We ran LDA on a neutral carbon-on-nitrogen antisite in CNTi2 (R-3m, No. 166) (simulation box of 28 atoms) and found that its density of states within about 0.4 eV of the Fermi energy is 0.288 states/eV per atom. We ran PBE on Ni5Zr (F-43m, No. 216) (remark: doubtful) and found that its density of states within about 0.4 eV of the Fermi energy is 1.058 states/eV per atom. We ran PBEsol+D3(BJ) on a neutral silver-on-tin antisite in AgLi2Sn (Fm-3m, No. 225) (simulation box of 32 atoms) and found that its density of states within about 0.4 eV of the Fermi energy is 0.300 states/eV per atom. When phosphorus replacing sulfur (next to 3 Ta) in MoS2Se2Ta (P3m1, No. 156) (1 of 8 replaced) is calculated with LDA, the density of states within about 0.4 eV of the Fermi energy is 0.365 states/eV per atom. When NbTi3C4 (R-3m) is calculated with PBEsol, the density of states within about 0.4 eV of the Fermi energy is 0.240 states/eV per atom. When phosphorus replacing tellurium in BiCuOTe (P4/nmm, No. 129) (1 of 8 replaced) is calculated with SCAN, the density of states within about 0.4 eV of the Fermi energy is 0.171 states/eV per atom. We ran optB88-vdW+U on a neutral H interstitial in TaNbCo6 (P-6m2) (24-atom cell) and found that its density of states within about 0.4 eV of the Fermi energy is 0.811 states/eV per atom. We ran PBE on HfZrN2 (P-3m1) and found that its density of states within about 0.4 eV of the Fermi energy is 0.305 states/eV per atom. When a neutral tantalum monovacancy in NNbTa (P31m, No. 157) (simulation box of 27 atoms) is calculated with TPSS, the density of states within about 0.4 eV of the Fermi energy is 0.386 states/eV per atom. When AlCTiW (R3m, No. 160) is calculated with r²SCAN+SOC, the density of states within about 0.4 eV of the Fermi energy is 0.584 states/eV per atom. When chlorine replacing oxygen in spinel LiO4Ti2 (dopant: Cl, 12.5%) is calculated with SCAN, the density of states within about 0.4 eV of the Fermi energy is 0.467 states/eV per atom. When nitrogen replacing oxygen (site 3 of 6) in CdO6Sn5 (Pm, No. 6) (dopant: N, 16.7%) is calculated with LDA, the density of states within about 0.4 eV of the Fermi energy is 0.178 states/eV per atom. When PtSn4 (Ccce, No. 68) is calculated with r2SCAN, the density of states within about 0.4 eV of the Fermi energy is 0.315 states/eV per atom. We ran PBEsol on Mo2Pt4NiSi5 (Pm) and found that its density of states within about 0.4 eV of the Fermi energy is 0.464 states/eV per atom. We ran PBEsol on H substituting for O in OsO3 (Pm-3m) (1 in 24) (remark: doubtful) and found that its density of states within about 0.4 eV of the Fermi energy is 0.414 states/eV per atom. We ran WC on Fe3Ti2V (P-3m1, No. 164) (remark: doubtful) and found that its density of states within about 0.4 eV of the Fermi energy is 0.786 states/eV per atom and its spin polarisation near the Fermi level is 28.37 %. When a neutral titanium-on-molybdenum antisite (site 1 of 2) in Mo2ReS8Ti (Pmm2, No. 25) (simulation box of 24 atoms) is calculated with optB88-vdW, the density of states within about 0.4 eV of the Fermi energy is 0.308 states/eV per atom. When ordered Sn0.1Ge0.6Si0.3 (R3m, No. 160) is calculated with PBE (remark: doubtful: it relaxed to a cell whose proportions differ from the given one's by over 8%), the density of states within about 0.4 eV of the Fermi energy is 0.071 states/eV per atom. We ran MS2 on As3Fe4Li4P (Amm2, No. 38) and found that its density of states within about 0.4 eV of the Fermi energy is 0.497 states/eV per atom. When indium replacing tin (site 1 of 6) in AuCuSn2 (P3m1, No. 156) (dopant: In, 16.7%) is calculated with PBE+D3(BJ), the density of states within about 0.4 eV of the Fermi energy is 0.345 states/eV per atom. We ran r2SCAN on CGeSi6 (Pm, No. 6) and found that its density of states within about 0.4 eV of the Fermi energy is 0.073 states/eV per atom. We ran optB86b-vdW on Sb substituting for Te (next to 3 Mo) in NbMoTe4 (P-6m2) (under +2.4% of biaxial strain in the (0001) plane, 6.25% Sb) (remark: doubtful: the cells may differ in a second way, such as a distortion that only some of them made, so their differences needn't come from the stated change) and found that its density of states within about 0.4 eV of the Fermi energy is 0.519 states/eV per atom. When B6Eu (Pm-3m, No. 221) is calculated with PBEsol (remark: doubtful), the density of states within about 0.4 eV of the Fermi energy is 0.343 states/eV per atom and the spin polarisation near the Fermi level is 83.49 %. When Ta3NbCr2N6 (P3) is calculated with PBEsol, the density of states within about 0.4 eV of the Fermi energy is 0.388 states/eV per atom, the spin polarisation near the Fermi level is 55.70 % and the mixing enthalpy with respect to P-6 TaNbN2 and P-6 TaCrN2 is -1.083 meV per atom. When B2Co3Ni (Fmm2, No. 42) is calculated with PBEsol, the density of states within about 0.4 eV of the Fermi energy is 1.077 states/eV per atom, the spin polarisation near the Fermi level is -38.97 % and the largest local magnetic moment (spin contribution) is 0.735 Bohr magnetons. When a neutral oxygen monovacancy in BaNb2O6Sr (Fm-3m, No. 225) (simulation box of 30 atoms) is calculated with PBE, the density of states within about 0.4 eV of the Fermi energy is 0.327 states/eV per atom. When NNb (P-3m1, No. 164) is calculated with AM05, the density of states within about 0.4 eV of the Fermi energy is 0.314 states/eV per atom. When Bi substituting for Ge (next to 2 C) in Ge3Si2C (Imm2) (16.7% Bi) is calculated with PBEsol, the density of states within about 0.4 eV of the Fermi energy is 0.161 states/eV per atom. When Al4CoCu2Ir (Cmm2, No. 35) is calculated with vdW-DF-C09, the density of states within about 0.4 eV of the Fermi energy is 0.108 states/eV per atom. We ran r2SCAN on GaTi2 (P63/mmc, No. 194) and found that its density of states within about 0.4 eV of the Fermi energy is 0.973 states/eV per atom. When tungsten replacing ruthenium in O2Ru (P42/mnm, No. 136) (1 of 8 replaced) is calculated with r2SCAN, the density of states within about 0.4 eV of the Fermi energy is 0.553 states/eV per atom. We ran r2SCAN on Ta substituting for Ti (site 3 of 3) in Ti3VAl2C2 (P3m1) (1 in 12) and found that its density of states within about 0.4 eV of the Fermi energy is 0.417 states/eV per atom.